With rev-vdW-DF2, we obtain for δ-AuSn ([0001] axis strained by +1%, remaining dimensions unchanged) (remark: without LO-TO splitting) an ω_max(Γ) of 144 cm⁻¹. With HSE06+D3, we obtain for rhombohedral Cu2TeBr6 in R-3 a calculated bandgap energy of 2.5 eV. With SevenNet-0 (machine-learned potential), we obtain for monoclinic Ti2Ta3 in C2/m a V/N of 18 Å3/atom. With GW (G0W0@HSE06), we obtain for tetragonal SrLa2S2F4 in I4/mmm ((001) in-plane biaxial strain of +1%) a calculated bandgap energy of 3.7 eV. With r2SCAN+D3(BJ)-ATM, we obtain for rhombohedral NaReCl6 in R-3 a magnetization M of 0.2 Bohr magnetons per atom. With MACE-MPA-0 (machine-learned potential), we obtain for Ta3Rh5 in Cmmm a lowest zone-center optical phonon frequency (negative if imaginary) of 82.10 cm⁻¹. Calculations on monoclinic K3RbGe2As4 in Cm (+2% [100] uniaxial strain) with r2SCAN yield a longest Rb bond length in the first coordination shell of 3.638 angstrom and a mean transverse normal strain of -0.456 %. Calculations on CaRh4P3 in P4/mmm with r2SCAN yield a V/N of 15 Å3/atom. Calculations on orthorhombic Cd4HgSeTe4 in Imm2 with vdW-DF-cx yield an enthalpy of formation of -0.3 eV per atom. Calculations on trigonal Ti3C2 in P-3m1 with HSE06 yield a near-Fermi-level density of states (DOS, window half-width ≈ 0.2 eV) of 0.508 states/eV per atom. Calculations on orthorhombic Y2GaSi2 in Immm with r2SCAN yield a calculated bandgap energy of 0.0 eV. With r2SCAN, we obtain for monoclinic Cs2NaInI4 in P2/m (+3% biaxial (001) strain at constant perpendicular cell length) a lowest zone-center optical phonon frequency (negative if imaginary) of 13.97 cm⁻¹, a mean electronic dielectric constant ε_∞ of 3.252 and a directionally averaged long-wavelength refractive index of 1.803. Calculations on tetragonal Sc3S4 in I4/mmm with HSE06 (remark: without LO-TO splitting) yield an ω_max(Γ) of 327 cm⁻¹. Calculations on TiPt2S2Se4 in P3m1 (at 2 GPa) with GFN1-xTB (tight binding) (remark: doubtful: it relaxed to a cell whose proportions differ from the given one's by over 8%) yield a near-Fermi-level density of states (DOS, window half-width ≈ 0.2 eV) of 1.104 states/eV per atom. With vdW-DF2, we obtain for tetragonal Ag2ZnGeTe4 in I-42m a near-Fermi-level density of states (DOS, window half-width ≈ 0.2 eV) of 0.329 states/eV per atom. Calculations on hexagonal Fe3GaSi2 in P6/mmm with PBEsol yield a near-Fermi-level density of states (DOS, window half-width ≈ 0.4 eV) of 0.524 states/eV per atom and a largest single-site spin moment (m_max) of 1.502 Bohr magnetons.